Relaxed structures from a DFT study of a Si vacancy near the interface of SiO2 on 4H-SiC(1-100)

They can include metastable forms and reference structures, such as a clean host or a free molecule. Learned potentials proposed many of the starting structures, and made any amorphous part.

A periodic cell (C160H8O138Si223, charge +1, net moment 1 μB), relaxed in HSE06:
529
Lattice="12.3112 10.0772 0 -12.3112 10.0772 0 -0.1149 0.7693 25.09" pbc="T T T"
Si -4.701 5.183 0.196
Si 4.508 5.284 0.182
C -4.561 7.095 0.218
C 7.755 7.062 0.217
C -7.708 7.211 0.177
C 1.474 7.197 0.247
C 4.596 7.193 0.161
H 3.032 10.031 0.185
H -9.239 10.07 0.217
Si -4.703 15.235 0.207
Si 4.518 15.371 0.191
Si 1.457 5.308 0.311
Si 1.475 15.386 0.337
C 1.493 17.279 0.263
Si -1.581 5.159 0.359
C -1.584 7.053 0.38
Si -1.579 15.219 0.386
C -1.578 17.111 0.389
Si 2.988 2.818 1.143
C -3.174 4.549 1.137
Si -6.159 7.791 1.081
Si 3.046 7.764 1.134
Si 6.153 7.753 1.07
Si 3.021 12.874 1.135
C -6.255 14.658 1.077
C 6.066 14.663 1.066
Si -3.14 2.7 1.235
Si -0.041 2.659 1.155
C -0.03 4.547 1.175
C 3.007 4.699 1.183
Si 9.204 7.75 1.218
Si -9.249 7.793 1.15
Si -3.109 7.766 1.219
Si -0.043 7.77 1.193
C -0.091 9.649 1.211
C 3.036 9.633 1.208
C 6.161 9.642 1.181
C 9.185 9.647 1.199
C -9.255 9.669 1.24
C -6.171 9.682 1.227
C -3.14 9.664 1.22
Si -0.027 12.735 1.179
Si 6.089 12.772 1.152
C -3.181 14.617 1.171
C -0.018 14.621 1.197
C 3.029 14.77 1.205
Si -0.036 17.845 1.198
C -0.081 19.723 1.207
Si -6.279 12.801 1.27
Si -3.157 12.783 1.303
C 1.498 2.104 2.026
Si -10.823 10.292 2.049
Si 4.587 10.279 2.031
C 1.521 12.171 2.042
C 4.543 12.182 2.014
C -1.582 2.085 2.076
Si -4.661 10.268 2.13
Si -1.595 10.268 2.119
Si 1.493 10.277 2.05
Si 7.658 10.262 2.102
Si 10.716 10.266 2.104
Si -7.732 10.351 2.101
C -1.582 12.162 2.102
C 7.624 12.162 2.078
C -4.734 12.16 2.181
C -7.835 12.292 2.217
Si -6.204 5.22 2.885
Si -3.138 5.212 2.922
Si -0.047 5.211 2.945
Si 3.012 5.248 2.942
Si 6.062 5.158 2.897
C -6.158 7.128 2.875
C -0.031 7.108 2.949
C 3.049 7.135 2.923
C 6.128 7.073 2.876
Si -3.144 15.277 2.942
C 3.067 17.246 2.94
C -3.103 7.112 2.965
Si -0.028 15.289 2.964
Si 3.048 15.345 2.964
C -3.114 17.173 2.97
C -0.021 17.191 2.959
C -8.138 12.964 3.59
Si -1.573 2.705 3.833
Si 1.5 2.734 3.79
C 4.507 4.41 3.776
C -4.671 4.596 3.809
C -1.593 4.593 3.818
C 1.485 4.611 3.837
Si -4.641 7.721 3.833
Si -1.559 7.731 3.849
Si 1.51 7.747 3.827
Si 4.596 7.744 3.784
Si 7.651 7.721 3.822
Si -7.69 7.767 3.806
C 1.502 9.636 3.826
C 4.594 9.633 3.809
C -10.792 9.667 3.831
Si 1.518 12.791 3.823
Si 4.57 12.789 3.803
Si 7.649 12.781 3.834
C -4.701 14.636 3.843
C -1.588 14.67 3.834
C 4.585 14.685 3.815
Si -1.565 17.81 3.848
Si 1.52 17.848 3.837
C -4.618 9.632 3.883
C -1.566 9.62 3.87
C 7.664 9.612 3.854
C 10.738 9.621 3.859
C -7.676 9.697 3.854
Si -4.632 12.763 3.929
Si -1.556 12.786 3.854
C 1.513 14.684 3.853
C -9.154 12.272 4.557
Si -0.027 0.192 4.723
C -0.025 2.087 4.703
Si -9.235 10.333 4.681
Si -0.019 10.262 4.732
Si 3.051 10.259 4.701
Si 6.122 10.258 4.71
Si 9.202 10.254 4.735
C -0.021 12.161 4.721
C 3.046 12.157 4.703
C 6.111 12.154 4.693
C 9.199 12.153 4.716
Si -6.134 10.205 4.76
Si -3.074 10.249 4.767
C -3.086 12.143 4.762
Si 4.572 5.16 5.546
C 4.601 7.074 5.55
Si -4.648 5.218 5.592
Si -1.574 5.222 5.597
Si 1.498 5.229 5.61
C -7.702 7.134 5.583
C -4.634 7.114 5.603
C -1.559 7.112 5.616
C 1.512 7.119 5.607
C 7.673 7.108 5.597
Si -4.642 15.303 5.601
Si -1.565 15.306 5.609
Si 1.512 15.311 5.624
Si 4.593 15.306 5.59
C -1.56 17.193 5.617
C 1.518 17.208 5.612
Si -9.231 12.805 6.395
C -6.184 14.628 6.429
Si -0.028 2.709 6.47
C -3.104 4.59 6.482
C -0.043 4.596 6.493
C 3.05 4.597 6.486
Si -6.164 7.728 6.485
Si -3.09 7.732 6.504
Si -0.025 7.739 6.507
Si 3.065 7.723 6.473
Si 6.13 7.726 6.463
Si -9.248 7.758 6.478
C -6.154 9.637 6.511
C -3.077 9.62 6.523
C -0.019 9.627 6.502
C 3.056 9.617 6.474
C 6.129 9.617 6.476
C 9.216 9.628 6.502
C -9.254 9.661 6.458
Si -6.106 12.753 6.457
Si -3.06 12.784 6.523
Si -0.017 12.785 6.493
Si 3.05 12.782 6.473
Si 6.127 12.777 6.459
Si 9.213 12.777 6.489
C -3.097 14.668 6.491
C -0.035 14.675 6.503
C 3.058 14.676 6.497
C 6.123 14.668 6.467
Si -3.099 17.819 6.495
Si -0.026 17.823 6.507
C -0.025 19.711 6.493
C 1.533 2.083 7.299
C -7.682 12.147 7.251
C 4.593 12.149 7.324
C 7.667 12.15 7.347
C -1.551 2.086 7.385
Si -4.603 10.25 7.399
Si -10.797 10.269 7.36
Si -7.718 10.256 7.351
Si -1.538 10.261 7.411
Si 1.52 10.255 7.377
Si 4.593 10.252 7.351
Si 7.671 10.255 7.366
Si 10.755 10.265 7.391
C -4.604 12.139 7.362
C -1.534 12.161 7.412
C 1.51 12.152 7.359
C -6.157 7.115 8.249
C 6.147 7.098 8.228
Si -6.186 15.283 8.221
Si 6.128 15.296 8.236
Si -3.097 5.221 8.263
Si -0.047 5.223 8.277
Si 3.056 5.22 8.27
C -3.092 7.114 8.274
C -0.033 7.115 8.287
C 3.067 7.111 8.261
Si -3.092 15.306 8.268
Si -0.042 15.304 8.286
Si 3.059 15.303 8.281
C -3.094 17.195 8.267
C -0.032 17.196 8.287
C 3.069 17.203 8.262
Si -7.695 12.78 9.043
Si 1.506 2.696 9.087
C -4.65 4.59 9.092
C 1.496 4.584 9.133
C 4.614 4.585 9.143
Si -7.683 7.73 9.141
Si 1.52 7.739 9.149
Si 4.626 7.724 9.132
Si 7.678 7.741 9.143
C -10.802 9.632 9.138
C -7.705 9.616 9.11
C 4.603 9.608 9.113
C 7.683 9.626 9.135
Si -4.631 12.784 9.131
Si 1.498 12.772 9.128
Si 4.599 12.779 9.076
Si 7.669 12.779 9.115
C -4.65 14.666 9.085
C 1.496 14.665 9.147
Si 1.519 17.822 9.148
Si -1.551 2.709 9.173
C -1.578 4.601 9.206
Si -4.624 7.74 9.159
Si -1.572 7.743 9.19
C -4.614 9.626 9.155
C -1.541 9.633 9.182
C 1.51 9.625 9.153
C 10.762 9.635 9.167
Si -1.542 12.789 9.197
C -1.576 14.68 9.214
C 4.612 14.671 9.163
Si -1.575 17.825 9.183
C -9.238 12.12 9.867
C -6.192 12.142 9.934
C 3.062 12.119 9.908
C 6.115 12.143 9.949
Si -9.244 10.224 9.993
Si 3.07 10.222 10.005
Si -6.173 10.259 9.987
Si 6.133 10.26 9.984
Si 9.222 10.27 10.036
C -3.102 12.153 10.02
C 9.204 12.153 10.007
C 0.004 2.094 10.074
Si -3.078 10.269 10.055
Si -0.01 10.266 10.09
C -0.001 12.172 10.111
Si -0.015 20.346 10.071
Si -4.657 5.228 10.84
Si -4.659 15.31 10.834
Si 1.486 5.23 10.903
C -7.639 7.112 10.922
C -4.624 7.128 10.936
C 1.524 7.121 10.922
C 4.672 7.107 10.914
C 7.684 7.13 10.924
Si 1.487 15.311 10.915
C 1.524 17.202 10.922
Si 4.654 5.215 10.963
Si -1.589 5.252 11.014
C -1.595 7.146 10.992
Si -1.589 15.334 11.02
Si 4.654 15.294 10.976
C -1.597 17.226 10.987
Si -9.263 12.772 11.575
Si 3.043 12.774 11.605
C 3.04 4.582 11.717
C -6.166 9.676 11.748
C 6.144 9.676 11.747
Si 6.074 12.75 11.702
Si -6.238 12.75 11.692
C 3.039 14.663 11.734
C -3.186 4.56 11.774
Si 3.117 7.691 11.762
Si -6.13 7.802 11.826
Si -0.023 7.756 11.806
Si 6.18 7.803 11.82
C -9.229 9.567 11.773
C 3.083 9.563 11.785
C -3.08 9.693 11.838
C 9.227 9.694 11.824
Si -3.093 12.762 11.792
Si 9.217 12.759 11.779
C -6.101 14.621 11.833
C -3.189 14.64 11.774
C 6.213 14.622 11.844
Si -0.025 17.837 11.801
Si 3.116 17.771 11.764
Si -0.001 2.748 11.896
C -0.039 4.643 11.913
Si -3.131 7.816 11.875
C -0.01 9.621 11.883
Si -0.003 12.828 11.926
C -0.041 14.725 11.925
Si -3.135 17.896 11.865
C -0.012 19.701 11.868
C 1.626 2.046 12.618
Si -7.714 10.278 12.632
Si 4.599 10.277 12.641
C 1.624 12.126 12.649
C -7.791 12.165 12.561
C -4.704 12.198 12.618
C 4.522 12.167 12.581
C 7.612 12.197 12.62
C -1.563 2.084 12.687
Si -10.734 10.218 12.672
Si 1.58 10.219 12.686
Si -4.657 10.332 12.661
Si 7.654 10.331 12.656
C -1.568 12.163 12.71
Si -1.54 10.29 12.793
Si 10.769 10.291 12.778
O -3.612 4.94 13.126
O -3.621 15.019 13.123
O 3.289 6.915 13.209
O 3.285 17 13.215
O -0.069 7.091 13.302
O -0.07 17.179 13.299
Si 2.992 5.327 13.425
O 6.388 7.505 13.445
Si 2.991 15.411 13.439
O -5.923 7.508 13.453
O -3.34 7.567 13.503
Si -5.162 14.522 13.502
Si 7.16 14.519 13.508
O -3.342 17.644 13.492
Si 0.086 5.496 13.607
Si 0.085 15.586 13.614
H -1.621 2.48 13.71
H -1.635 12.552 13.735
O 2.129 2.526 13.895
O 2.13 12.602 13.926
O -5.004 12.91 13.852
O 7.323 12.908 13.858
H -7.678 9.83 14.038
H 4.641 9.825 14.045
Si -8.545 12.853 14.096
Si 3.77 12.856 14.115
O 1.57 5.238 14.169
O -10.571 9.711 14.2
O -4.702 9.73 14.174
O 1.741 9.715 14.215
O 7.612 9.728 14.169
O 1.568 15.326 14.181
O 4.007 4.398 14.293
Si -4.653 8.104 14.329
Si 7.657 8.103 14.322
O 4.004 14.48 14.309
O -1.482 9.835 14.365
O 10.824 9.835 14.351
O -5.678 5.116 14.84
O -0.913 5.08 14.802
O -5.687 15.198 14.832
O -0.916 15.175 14.809
O -8.12 12.165 15.466
O 4.2 12.166 15.482
O 2.799 7.745 15.739
Si 1.771 9.005 15.663
O 2.79 17.819 15.745
Si 1.766 19.082 15.652
O -4.654 7.836 15.921
O 7.654 7.836 15.915
Si -1.118 9.422 15.895
O 0.238 18.616 15.944
Si -1.125 19.501 15.882
O 0.244 8.538 15.958
Si -0.968 4.685 16.371
O -7.236 6.412 16.448
Si -0.961 14.765 16.375
Si -6.2 15.24 16.362
Si 6.11 15.242 16.366
O -1.291 3.103 16.461
O 5.081 6.412 16.454
O -1.278 13.18 16.453
O -2.352 8.688 16.602
O -2.357 18.77 16.595
O -10.019 10.106 16.728
O 2.299 10.102 16.744
Si -8.322 7.529 16.83
Si 3.993 7.528 16.829
O -0.794 10.705 16.8
O 11.515 10.706 16.785
Si -8.11 12.918 16.901
Si 4.209 12.917 16.916
O -6.823 13.866 16.938
O 5.494 13.868 16.95
O 2.957 3.852 17.097
O 0.458 4.93 17.136
O -2.175 5.457 17.094
O -7.683 9.026 17.08
O 4.635 9.024 17.087
O 2.965 13.929 17.111
O 0.466 15.007 17.137
O -2.167 15.529 17.109
O -4.877 5.278 17.23
Si -3.802 8.363 17.235
Si 8.504 8.364 17.23
O -4.868 15.34 17.217
Si -0.614 2.038 17.472
Si -0.609 12.12 17.474
O 0.933 2.428 17.718
Si -8.714 10.153 17.7
Si 3.606 10.15 17.712
O 0.939 12.506 17.723
Si 1.536 3.926 17.84
Si 1.541 14.004 17.846
O -8.118 11.647 17.907
O 4.201 11.645 17.921
Si -3.514 5.539 17.999
O -4.531 9.646 17.963
O 7.778 9.645 17.965
Si -3.514 15.614 18
O 3.257 7.112 18.215
O 3.269 17.191 18.224
O -3.639 7.147 18.328
O -3.646 17.223 18.321
O -1.278 2.133 18.933
O -1.277 12.231 18.931
O -3.448 4.375 19.143
O -9.122 9.611 19.171
O 3.203 9.604 19.183
O -3.455 14.459 19.152
O 1.808 4.334 19.378
O 1.807 14.416 19.383
Si -4.306 10.218 19.498
Si 7.998 10.215 19.504
Si -8.986 8.038 19.555
Si 3.331 8.026 19.552
O -2.738 9.803 19.641
O 9.565 9.799 19.652
O -4.436 11.877 19.782
O 7.87 11.877 19.787
O -7.523 7.798 20.184
O 4.802 7.768 20.156
Si -3.773 13.342 20.314
Si 8.538 13.344 20.312
O -0.629 8.184 20.371
O -0.633 18.261 20.377
Si -1.047 2.177 20.533
O 2.07 7.642 20.459
O -5.317 9.334 20.466
O 6.987 9.325 20.468
Si -1.043 12.263 20.532
O 2.062 17.727 20.457
Si -1.653 9.399 20.761
Si -1.661 19.47 20.771
Si 1.198 4.35 20.872
Si 1.198 14.435 20.877
O 0.18 3.104 21.013
O 0.182 13.187 21.021
O -2.423 2.817 21.087
O 0.399 5.757 21.055
Si 0.607 7.365 21.071
Si -6.22 8.1 21.081
Si 6.09 8.08 21.073
O -0.797 10.748 21.058
O 11.505 10.742 21.07
O -2.421 12.895 21.089
O 0.394 15.839 21.061
Si 0.604 17.446 21.077
O -5.404 6.706 21.265
O 6.917 6.694 21.271
O -4.547 14.269 21.442
O 7.772 14.288 21.433
O 2.419 4.147 21.957
O -2.643 9.004 21.97
O 9.664 8.978 21.975
O 2.419 14.244 21.961
Si -4.531 5.671 22.169
Si -4.532 15.729 22.179
O -3.097 6.457 22.37
O -3.092 16.503 22.377
O -6.816 8.41 22.547
O 5.461 8.367 22.529
O 0.624 7.905 22.582
O 0.626 17.982 22.591
Si -2.951 7.918 23.087
O -9.38 8.98 23.142
O 2.915 9.007 23.149
Si -2.953 17.966 23.091
Si 2.727 4.512 23.501
Si 2.728 14.606 23.505
Si 4.457 8.946 23.624
Si -7.846 8.955 23.637
O -5.014 5.49 23.723
Si 1.383 8.813 23.656
O -11.552 10.311 23.706
O 0.718 10.313 23.699
O -5.012 15.538 23.735
Si 1.401 18.88 23.662
O 4.078 5.42 23.767
O -7.384 10.523 23.805
O 4.956 10.504 23.764
O 4.076 15.518 23.774
O 1.443 5.427 23.912
O 7.987 8.234 23.939
O -4.315 8.274 23.943
O 10.482 10.942 23.917
O -4.726 11.025 23.926
O -1.868 10.987 23.937
O 7.637 10.973 23.886
O 1.445 15.514 23.932
H -1.646 5.52 24.037
O -1.676 8.139 24.069
H -1.662 15.559 24.069
O -1.679 18.182 24.075
Si -0.34 1.042 24.578
O 2.847 3.276 24.592
Si -0.364 11.129 24.586
Si -6.193 11.223 24.633
Si 6.165 11.192 24.578
Si 9.059 11.281 24.622
O 2.847 13.361 24.582
Si -3.29 11.303 24.652
O -0.114 2.66 24.773
O -0.121 12.744 24.792
O 5.954 12.799 24.77
O 9.068 12.901 24.83
O -6.472 12.809 24.902
O -3.318 12.917 24.899
